Calculated properties

1. chlorinated (-111)-oriented slab of monoclinic HfO2 with 9.2 × 10¹⁴ chlorine atoms per cm², reaction Hf* + 4 Cl* + 2 Htfac(g) → Hf vacancy + HfCl2(tfac)2(g) + 2 HCl(g) (tfac = trifluoroacetylacetonate) at a top Hf atom (originally bonded to 4 O and 3 Cl), surface unit cell of 1.31 nm²: RPBE//r2SCAN+rVV10 (remark: r2SCAN+rVV10 missed its lab check on which materials etch; includes the strain of a crowded layer; may include a rearrangement of the surface) overall energy of reaction per atom etched -2.49 eV
2. HfF4(100), reaction Hf* + 4 F* + 4 SiCl4(g) → Hf vacancy + HfCl4(g) + 4 SiFCl3(g) at a top Hf atom (originally bonded to 6 F), 1.52 nm² cell: r2SCAN+rVV10 (remark: this method missed its lab check on which materials etch) overall energy of reaction per atom etched 2.24 eV
3. α-Al2O3(0001) slab with a fluorinated surface holding 15.3 F per nm², reaction Al* + 3 F* + THF(g) → Al vacancy + AlF3(THF)(g) at a top Al atom (originally bonded to 3 O and 3 F), surface unit cell of 1.37 nm²: HSE06-D3(BJ)//r2SCAN+rVV10 (remark: not checked against measurements) overall energy of reaction per atom etched 2.92 eV
4. periodic bulk crystal of GaF3 [R-3c], etch reaction GaF3(s) + 2 HNMe2(g) → GaF(NMe2)2(g) + 2 HF(g): HSE06-D3(BJ)//r2SCAN+rVV10 (remark: only r2SCAN+rVV10 has a lab check's verdict) overall energy of reaction per atom etched 3.20 eV